Formula, Functional, Remark, Result
orthorhombic LaRh(010) on cubic potassium nickel trifluoride (100), r2SCAN+rVV10, this method failed a lab check: work of separation, work of separation 2.45 J/m²
cubic strontium titanate (110) on cubic aluminum phosphide (110), r2SCAN+rVV10, -, work of separation 1.72 J/m²; shortest distance across 1.83 Å; interface dipole -1.94 eV
orthorhombic hafnium disilicide (021) on cubic aluminum arsenide (110), r2SCAN+rVV10, this method failed a lab check: work of separation, work of separation 1.17 J/m²
P42/mnm TaO2(100) on I4/mcm CuAl2(110), r2SCAN+rVV10, -, work of separation 1.60 J/m²; shortest distance across 1.84 Å; contact potential 0.65 eV